WC run on chromium tribromide, two-dimensional structure, strained +0.5% along both in-plane axes finished: CBM depth below vacuum = 4.85 eV
SCAN run on indium monotelluride, two-dimensional structure finished: CBM depth below vacuum = 3.75 eV
DFT-HSE06 run on NbMo2ReS8, sheet finished: CBM depth below vacuum = 4.34 eV
DFT (LDA) run on GeBi2Te4, two-dimensional structure finished: CBM depth below vacuum = 4.41 eV